Calculated properties

Compound, Symmetry, Case, Functional, Remark, Result
FePdNi3, P-1, -, HSE12s, -, DOS near EF (about ±0.2 eV) 0.243 states/eV per atom; spin polarization near EF -16.92 %; largest local magnetic moment (spin contribution) 3.502 Bohr magnetons
Pt3NiAl5, P3m1, -, MS-B86bl, doubtful: it includes the strain energy of another functional's geometry, E_form -0.75 eV per atom
wurtzite-stannite Ag2ZnSiS4, -, "(110) slab, 10.0 Å thick film", r²SCAN+SOC, -, ionization potential (IP) 5.75 eV
RaCd2P2, P-3m1, "(11-20) surface, 6.6 Å film", r²SCAN+SOC, -, ionization potential (IP) 3.84 eV
AuAgIn, P4/nmm, "(001) slab, 8.7 Å thick film", BEEF-vdW, -, workfunction 4.75 eV
Nb4GaSb2, I4/mcm, "(101) slab, 4.5 Å thick film", r2SCAN, -, surface energy 1.54 J/m2
SrCoO6At, P312, -, OFR2, -, electron effective mass 1.09 m0
Ag2PdCoF6, P-1, -, PBEsol, without LO-TO splitting, ω_max(Γ) 523 cm-1
CdSiAsP, I212121, -, PBEsol, -, electron effective mass 0.22 m0
Zr2AgZn6, P6/mmm, "neutral vacancy on the Zr sublattice, 27 atoms per supercell", r2SCAN, -, average outward displacement of the defect's nearest neighbors -0.031 Å; maximum host-atom displacement Δr_max 0.090 Å
Rh8Co, I4/mmm, "(100) slab, 8.0 Å thick film", HSE06, not the ground state, theoretical band gap 0.00 eV
AgInSSe, I212121, "Tl-for-In substitution, sublattice concentration 1/8", r2SCAN, -, theoretical largest energy gap near the Fermi level 0.462 eV; theoretical electronic gap between occupied and empty levels 0.462 eV
PbGe2Si5, Fmm2, -, B3LYP, -, median energy of optical transitions 4.662 eV
AuIn2Sn2Sb, R-3m, "(11-20) slab, 10.7 Å thick film", WC, doubtful, DOS near EF (about ±0.2 eV) 0.540 states/eV per atom
ordered Ba0.5Sr0.5, Fd-3m, -, r²SCAN+SOC, -, V/N 60.1 Å3/atom
In6Al7, R-3m, "(10-11) surface, 4.8 Å film", HSE06, -, workfunction 4.25 eV
Sr2FeReO6, I4/m, "K-for-Sr substitution, sublattice concentration 1/6", r2SCAN, doubtful, DOS near EF (about ±0.4 eV) 0.216 states/eV per atom; spin polarization near EF -98.13 %; total magnetization of the cell 10 Bohr magnetons; largest local magnetic moment (spin contribution) 3.852 Bohr magnetons
SrSeO3, Pnma, "S substituting for Se, 1 in 8", WC, doubtful: it includes the strain energy of another functional's geometry, ΔE_sub -2.35 eV
KAgCO3, Pcca, "neutral C vacancy, 24-atom cell", r2SCAN, -, total magnetization of the cell 2 Bohr magnetons
Nb2Ir2In, P4/mbm, -, PBEsol, without LO-TO splitting, ω_max(Γ) 266 cm-1
Ge3Te4, C2/m, -, LDA, -, DOS near EF (about ±0.4 eV) 0.474 states/eV per atom
FeCo3Ni12, P4/mmm, "Mn-for-Co substitution (site 1 of 2), 16.7% Mn-doped", optPBE-vdW, -, DOS near EF (about ±0.4 eV) 1.248 states/eV per atom; spin polarization near EF -65.55 %; total magnetization of the cell 32.09 Bohr magnetons; largest local magnetic moment (spin contribution) 3.221 Bohr magnetons
Na2CdSiSe4, I-4, -, PBEsol, -, K0 26 GPa
Co2Pt, -, "(001) film, about 11 Å thick, with Ni for the outermost Co", r2SCAN, -, net magnetization 1.24 μ_B/atom
SrPb2O2Cl2, C2/m, "sheet, 1 layer", HSE06, doubtful: it includes the strain energy of another functional's geometry, E_form -1.72 eV per atom
TaSiP, P4/nmm, "(100) surface, 8.5 Å film", r²SCAN+SOC, -, DOS near EF (about ±0.2 eV) 0.390 states/eV per atom
SnTe3, P4/nmm, "(100) slab, 4.4 Å thick film", HSE06, -, workfunction 4.12 eV
BaAuO2, R-3m, "(11-20) slab, 10.4 Å thick film", SG4, -, workfunction 4.26 eV
ordered In0.125Ga0.25Al0.625As, Cm, "B-for-Al substitution (site 1 of 5), sublattice concentration 1/10", r2SCAN, -, "lattice parameter a 26.28 Å; b lattice parameter 4.014 Å; cell length c 6.958 Å; doped-site bond distance d_avg, averaged over the 4 nearest neighbours 2.201 Å; relative change in volume per atom -2.750 %"
In3Sn5, Pmmm, "neutral vacancy on the Sn sublattice (site 2 of 4), 32 atoms per supercell", HSE12s, -, DOS near EF (about ±0.4 eV) 0.478 states/eV per atom
ordered W0.5Mo0.5S1.25Te0.75, P3m1, "Sb-for-Te substitution (site 3 of 3), sublattice concentration 1/9", r2SCAN, doubtful, total magnetization of the cell 0.250 Bohr magnetons; largest local magnetic moment (spin contribution) 0.040 Bohr magnetons
Rb3CrH6, Fm-3m, "(110) slab, 9.3 Å thick film", r2SCAN, -, net magnetization 0.30 μ_B/atom